As measured, LiCl (rocksalt, Fm-3m) at ambient pressure has a bulk modulus of 29.8 GPa (293 K).
Task: estimate the PBEsol result for rock-salt LiCl (space group Fm-3m) (at 5 GPa).
Answer: bulk modulus K 56 GPa

When AlH3 (R-3c) at ambient pressure is measured, the bulk modulus is 47.9 GPa (298 K, DAC XRD compression).
Q: What does PBEsol give for alpha-alane (AlH3) (under 3 GPa)?
A: The bulk modulus K is 53 GPa.